{"compound": "Hf4Co2Cu", "space_group": "R-3m", "method": "LDA", "calculated VBM–CBM gap [eV]": 0.00}
{"compound": "Br", "space_group": "Immm, orthorhombic", "method": "HSE06+D3(BJ)", "calculated VBM–CBM gap [eV]": 0.00}
{"compound": "MoTiSnS6", "space_group": "P3m1, trigonal", "method": "r²SCAN+rVV10", "average volume per atom [Å3/atom]": 20.0}
{"compound": "KAsSeTe", "space_group": "R3m", "method": "MN12-SX", "calculated VBM–CBM gap [eV]": 1.43}